First-principles data

When EuGe2Ru2 (space group #139) is calculated with DFT-r2SCAN, the average volume per atom is 18.5 Å³/atom.

We ran DFT-r2SCAN on AgLa2Sn2 (space group #127) and found that its average volume per atom is 29.2 Å³/atom.

We ran DFT-r2SCAN on BaK2O4Zn2 (space group #12) and found that its average volume per atom is 18.0 Å³/atom.

When Ca2HfP4Sc (space group #10) is calculated with DFT-r2SCAN, the average volume per atom is 21.2 Å³/atom.